First-principles data

Formula	Space group	System	Method	Remark	Result
Bi2RhCa	P4/nmm	-	TM	-	electronic DOS in a window of about ±0.4 eV centered on the Fermi energy 0.608 states/eV per atom
Zr2InN	P63/mmc	Sn substituting for In, 1 in 8	DFT (PBEsol)	-	electronic DOS in a window of about ±0.4 eV centered on the Fermi energy 0.399 states/eV per atom
Ag7Au2	P-62m	-	optB88-vdW	-	electronic DOS in a window of about ±0.4 eV centered on the Fermi energy 0.268 states/eV per atom
Al12Ga3Zn	P4/mmm	-	DFT (r2SCAN)	-	electronic DOS in a window of about ±0.4 eV centered on the Fermi energy 0.338 states/eV per atom
Co2AlSi2	P-3m1	Nb substituting for Al, 1 in 6	WC	-	electronic DOS in a window of about ±0.4 eV centered on the Fermi energy 0.306 states/eV per atom
Sn3Si5C6Ge2	R3m	-	DFT (LDA)	-	electronic DOS in a window of about ±0.4 eV centered on the Fermi energy 0.133 states/eV per atom
B2 IrAl	Pm-3m	Pd substituting for Al, 1 in 16	DFT (PBEsol)	-	electronic DOS in a window of about ±0.4 eV centered on the Fermi energy 0.233 states/eV per atom
TaNb2Ru5	Pbam	-	rev-vdW-DF2	-	electronic DOS in a window of about ±0.4 eV centered on the Fermi energy 0.565 states/eV per atom
RuMgO4	P2/c	-	SOGGA	-	electronic DOS in a window of about ±0.4 eV centered on the Fermi energy 0.632 states/eV per atom
AuNbZr2	P4/mmm	V_Nb (q = 0) center, periodic cell with 32 atoms	BEEF-vdW	-	electronic DOS in a window of about ±0.4 eV centered on the Fermi energy 1.074 states/eV per atom
In5Ag	I4/mcm	Cd_In center (9-fold site), 1 out of 20	GAM	-	electronic DOS in a window of about ±0.4 eV centered on the Fermi energy 0.346 states/eV per atom
Hf2InN	R-3m	B substituting for N, 1 in 7	DFT (LDA)	-	electronic DOS in a window of about ±0.4 eV centered on the Fermi energy 0.361 states/eV per atom
A15 Nb3Si	Pm-3n	-	DFT (PBEsol)	-	electronic DOS in a window of about ±0.4 eV centered on the Fermi energy 1.071 states/eV per atom
Hf6FeAs2	P-62m	-	DFT (r2SCAN)	-	electronic DOS in a window of about ±0.4 eV centered on the Fermi energy 0.746 states/eV per atom; arithmetic mean of the Voigt and Reuss shear moduli 82.75 GPa; aggregate Young's modulus Y (VRH) 208.5 GPa; elastic stiffness coefficient c11 243.4 GPa; elastic stiffness coefficient c12 105.0 GPa; elastic stiffness coefficient c44 104.1 GPa
WTa2Ge3Si3	C2	-	rev-vdW-DF2	-	electronic DOS in a window of about ±0.4 eV centered on the Fermi energy 0.296 states/eV per atom
Ga2PtY3Mg3	P31m	V_Y (q = 0) center, periodic cell with 27 atoms	hybrid DFT (HSE06)	-	electronic DOS in a window of about ±0.4 eV centered on the Fermi energy 0.619 states/eV per atom
Nb3CoS6	P6_322	Sn_Co center, 1 out of 4	DFT (r2SCAN)	-	electronic DOS in a window of about ±0.4 eV centered on the Fermi energy 0.366 states/eV per atom
FeCo2	R3m	neutral Co vacancy (6-fold site), 24-atom cell	DFT (PBEsol)	-	electronic DOS in a window of about ±0.4 eV centered on the Fermi energy 1.059 states/eV per atom; degree of spin polarisation around E_F -48.87 %; net magnetic moment of the simulation cell (spin only) 44.91 Bohr magnetons; largest local spin magnetic moment μ_spin 2.854 Bohr magnetons
Zr3AlC2 MAX phase	P63/mmc	Si substituting for C, 1 in 16	hybrid DFT (HSE06)	-	electronic DOS in a window of about ±0.4 eV centered on the Fermi energy 0.225 states/eV per atom
In8Co	P31m	Mg_In center (next to 9 In), 1 out of 24	DFT (LDA)	-	electronic DOS in a window of about ±0.4 eV centered on the Fermi energy 0.554 states/eV per atom
ZnIn4Ga5	P1	-	DFT (r2SCAN)	-	electronic DOS in a window of about ±0.4 eV centered on the Fermi energy 0.376 states/eV per atom
Mg4IrPdGe2	P-6m2	Sn substituting for Ge (next to 3 Ir), 12.5% Sn	HSE03	-	electronic DOS in a window of about ±0.4 eV centered on the Fermi energy 0.174 states/eV per atom
Pt6CuTa	P4/mmm	-	DFT (r2SCAN)	-	electronic DOS in a window of about ±0.4 eV centered on the Fermi energy 0.673 states/eV per atom
Y6AsSe5	C2/m	O_i (q = 0) center, periodic cell with 36 atoms	hybrid DFT (HSE06)	-	electronic DOS in a window of about ±0.4 eV centered on the Fermi energy 0.333 states/eV per atom
WC-type ZrTe	-	Mn_Zr center, 1 out of 18	DFT (PBEsol)	-	electronic DOS in a window of about ±0.4 eV centered on the Fermi energy 0.356 states/eV per atom; degree of spin polarisation around E_F 15.64 %; net magnetic moment of the simulation cell (spin only) 3.679 Bohr magnetons; largest local spin magnetic moment μ_spin 3.839 Bohr magnetons
Ni3VSe4	P-43m	Ni_V (q = 0) center, periodic cell with 32 atoms	OFR2	-	electronic DOS in a window of about ±0.4 eV centered on the Fermi energy 0.872 states/eV per atom
Al4Au3Sr2Sb	P-4m2	V_Sr (q = 0) center, periodic cell with 30 atoms	MS1	-	electronic DOS in a window of about ±0.4 eV centered on the Fermi energy 0.416 states/eV per atom
Ni2CoSb	P4/mmm	-	HISS	-	electronic DOS in a window of about ±0.4 eV centered on the Fermi energy 0.473 states/eV per atom
GaHf2N	P6_3/mmc	Ga_i (q = 0) center, periodic cell with 32 atoms	r2SCAN-L	-	electronic DOS in a window of about ±0.4 eV centered on the Fermi energy 0.325 states/eV per atom
Au2CoLa5	Pbam	-	HSEsol	-	electronic DOS in a window of about ±0.4 eV centered on the Fermi energy 0.830 states/eV per atom
MnWO4	P-1	Cu substituting for Mn, 1 in 6	HISS	doubtful: the cell isn't fully relaxed	electronic DOS in a window of about ±0.4 eV centered on the Fermi energy 0.050 states/eV per atom; degree of spin polarisation around E_F -19.43 %; net magnetic moment of the simulation cell (spin only) 6.5 Bohr magnetons; largest local spin magnetic moment μ_spin 4.461 Bohr magnetons
beta-MoGe2	I4/mmm	Ta substituting for Ge, 1 in 18	DFT (PBEsol)	-	electronic DOS in a window of about ±0.4 eV centered on the Fermi energy 0.287 states/eV per atom